First-principles data

ScAlN2 (space group No. 123) (-0.8% (001) biaxial strain) was studied in DFT-r2SCAN, where its lowest zone-center optical phonon frequency (negative if imaginary) equals 86.26 cm^-1.

Within DFT-PBEsol, MoGaSb (space group No. 107) (keeping the MoAlSb lattice) is found to have an ab-plane ρ × λ of 72.33 10⁻¹⁶ Ω m² and a ρλ product along [001] of 47.54 10⁻¹⁶ Ω m².